Calculated properties

thermal ALD of CuAl on Al/Cu-terminated η2-CuAl(001) (axes b < c < a) from Cu(P(CH3)3)Cp, then Al(N(CH3)2)3, then H2, doses: 10 Pa for 2 s then 100 Pa for 10 s then 100 Pa for 10 s, with 5 s purges / a mean-field microkinetic model on optB88-vdW//rev-vdW-DF2 (worse than guessing on published processes) (remark: this model missed its lab check; the precursor already loosens a ligand as it lands; the model has no sink for the precursor's carbon, so any that stays limits growth; unlimited, CVD-like growth from an endless supply of gas, off the film's composition, with solid C favoured; the amount may depend on the film's assumed reach; the co-reactant alone keeps depositing its own metal) / net Al GPC at 400 °C: 3.6e+06 atoms/nm² / net Cu GPC at 400 °C: 31 atoms/nm²